Simulation summary

When a Zn atom (bonded to 4 O at 1.93 to 2.00 Å) in a-InGaZnO₄ obtained at a quenching rate of 270 K ps⁻¹ (defect-free, quenched sample 8) is calculated with HSE06 on r2SCAN geometries (remark: such values missed their lab check; a learned potential made the glass), the ⁶⁷Zn quadrupole coupling C_Q (eQV_zz/h) is 34.2 MHz.